SrNiN in Pnma by r²SCAN -> elastic constant (C44) 47.6 GPa, elastic constant (C55) 41.1 GPa, elastic constant (C66) 37.7 GPa
CoAg2F6 in #14 by r2SCAN+U -> elastic constant (C46) 1.9 GPa
In2Ni4ZrSc in #187 by r²SCAN -> elastic constant (C11) 215 GPa, elastic constant (C12) 112 GPa, elastic constant (C13) 93.3 GPa, elastic constant (C33) 191 GPa, elastic constant (C44) 44.0 GPa
WV3Se8 in #8 by r2SCAN+rVV10 -> elastic constant (C11) 42.9 GPa, elastic constant (C12) 13.4 GPa, elastic constant (C13) 13.5 GPa, elastic constant (C22) 159 GPa, elastic constant (C23) 42.9 GPa, elastic constant (C33) 152 GPa
SnSc4N2S in #187 by r²SCAN -> elastic constant (C11) 254 GPa, elastic constant (C12) 69.5 GPa, elastic constant (C13) 66.0 GPa, elastic constant (C33) 261 GPa, elastic constant (C44) 89.3 GPa
Pd2Y3 in #148 by r²SCAN -> elastic constant (C15) -1.1 GPa
AgSrGe2O6 in #15 by r²SCAN -> elastic constant (C44) 31.0 GPa, elastic constant (C55) 33.5 GPa, elastic constant (C66) 21.9 GPa, elastic constant (C15) 14.8 GPa, elastic constant (C25) -4.2 GPa, elastic constant (C35) 9.6 GPa
FeNi6Pt in P4/mmm by r²SCAN -> elastic constant (C11) 365 GPa, elastic constant (C12) 116 GPa, elastic constant (C13) 179 GPa, elastic constant (C33) 296 GPa, elastic constant (C44) 126 GPa, elastic constant (C66) 63.3 GPa
Ta3MoCr8 in P3m1 by r²SCAN -> elastic constant (C11) 376 GPa, elastic constant (C12) 209 GPa, elastic constant (C13) 200 GPa, elastic constant (C33) 393 GPa, elastic constant (C44) 73.9 GPa, elastic constant (C14) 2.1 GPa
Ti2La2O7 in #12 by r²SCAN -> elastic constant (C44) 35.3 GPa, elastic constant (C55) 46.0 GPa, elastic constant (C66) 29.2 GPa, elastic constant (C15) -4.0 GPa, elastic constant (C25) 32.5 GPa, elastic constant (C35) 9.7 GPa
Ca2MnPtO6 in C2/m by r2SCAN+U -> elastic constant (C46) -37.5 GPa
Mg5PdAl in P4/mmm by r²SCAN -> elastic constant (C11) 103 GPa, elastic constant (C12) 20.6 GPa, elastic constant (C13) 44.1 GPa, elastic constant (C33) 75.0 GPa, elastic constant (C44) 44.8 GPa, elastic constant (C66) 30.5 GPa
Mg2AuGa in P4/mmm by r²SCAN -> elastic constant (C11) 82.8 GPa, elastic constant (C12) 72.3 GPa, elastic constant (C13) 60.6 GPa, elastic constant (C33) 82.1 GPa, elastic constant (C44) 47.9 GPa, elastic constant (C66) 41.8 GPa
BaCu2As2O8 in #2 by r²SCAN -> elastic constant (C24) 10.1 GPa, elastic constant (C25) 7.9 GPa, elastic constant (C26) 10.5 GPa, elastic constant (C34) 38.2 GPa, elastic constant (C35) 1.4 GPa, elastic constant (C36) 0.9 GPa
Fe2CuS4 in #160 by r²SCAN -> elastic constant (C11) 178 GPa, elastic constant (C12) 74.6 GPa, elastic constant (C13) 67.8 GPa, elastic constant (C33) 188 GPa, elastic constant (C44) 52.7 GPa, elastic constant (C14) 5.4 GPa
C6H20CoN2O12 in P-1 by r2SCAN+U+rVV10 -> elastic constant (C24) 3.9 GPa, elastic constant (C25) -7.3 GPa, elastic constant (C26) -7.6 GPa, elastic constant (C34) -3.1 GPa, elastic constant (C35) -6.4 GPa, elastic constant (C36) 0.0 GPa
Cs2Cu(SeO4)2·4H2O in P21/c by r²SCAN -> elastic constant (C44) 11.5 GPa, elastic constant (C55) 12.4 GPa, elastic constant (C66) 8.5 GPa, elastic constant (C15) 1.2 GPa, elastic constant (C25) -4.8 GPa, elastic constant (C35) -7.9 GPa
YBa3Sb3 in #15 by r2SCAN+rVV10 -> elastic constant (C11) 62.7 GPa, elastic constant (C12) 16.9 GPa, elastic constant (C13) 16.4 GPa, elastic constant (C22) 63.8 GPa, elastic constant (C23) 26.9 GPa, elastic constant (C33) 75.4 GPa
Y8C5 in #12 by r²SCAN -> elastic constant (C46) 1.9 GPa
Sr2Ru7O18 in P-1 by r²SCAN -> elastic constant (C44) 82.8 GPa, elastic constant (C55) 56.3 GPa, elastic constant (C66) 75.7 GPa, elastic constant (C14) 9.5 GPa, elastic constant (C15) -20.9 GPa, elastic constant (C16) -8.9 GPa
CaGeIrO5 in #15 by r²SCAN (remark: elastically unstable) -> elastic constant (C11) 188 GPa, elastic constant (C12) 85.0 GPa, elastic constant (C13) 49.2 GPa, elastic constant (C22) 283 GPa, elastic constant (C23) 88.0 GPa, elastic constant (C33) 202 GPa
YSc2ZrAs4 in P2/m by r²SCAN -> elastic constant (C46) 20.2 GPa
Cu3(P2O7)2 in P21/c by r²SCAN -> elastic constant (C46) 1.5 GPa
CoPt2 in P-3m1 by r²SCAN -> elastic constant (C11) 436 GPa, elastic constant (C12) 168 GPa, elastic constant (C13) 144 GPa, elastic constant (C33) 339 GPa, elastic constant (C44) 57.6 GPa, elastic constant (C14) -14.3 GPa
CuSc3Ge3 in #12 by r²SCAN -> elastic constant (C11) 191 GPa, elastic constant (C12) 61.8 GPa, elastic constant (C13) 43.8 GPa, elastic constant (C22) 186 GPa, elastic constant (C23) 71.7 GPa, elastic constant (C33) 193 GPa
C15H8ClNO2 in #2 by r2SCAN+rVV10 -> elastic constant (C24) -0.5 GPa, elastic constant (C25) 2.7 GPa, elastic constant (C26) -0.7 GPa, elastic constant (C34) -6.2 GPa, elastic constant (C35) 4.2 GPa, elastic constant (C36) -3.8 GPa
KFe2(HSeO3)(SeO3)3 in P2 by r2SCAN+U -> elastic constant (C46) -3.5 GPa
C5H13KN2O9P2 in P-1 by r2SCAN+rVV10 -> elastic constant (C11) 61.5 GPa, elastic constant (C12) 19.2 GPa, elastic constant (C13) 15.9 GPa, elastic constant (C22) 32.3 GPa, elastic constant (C23) 17.8 GPa, elastic constant (C33) 51.5 GPa
ZrCuBa2S5 in #36 by r2SCAN+rVV10 -> elastic constant (C44) 10.8 GPa, elastic constant (C55) 39.2 GPa, elastic constant (C66) 32.3 GPa
Ta6MgC3S6 in #12 by r²SCAN -> elastic constant (C46) -4.4 GPa
Bi2Sn2Te5 in P-3m1 by r2SCAN+rVV10 -> elastic constant (C11) 75.6 GPa, elastic constant (C12) 18.5 GPa, elastic constant (C13) 22.6 GPa, elastic constant (C33) 41.2 GPa, elastic constant (C44) 27.9 GPa, elastic constant (C14) -13.9 GPa
PdSr2F6 in #64 by r²SCAN -> elastic constant (C44) 32.9 GPa, elastic constant (C55) 27.2 GPa, elastic constant (C66) 27.4 GPa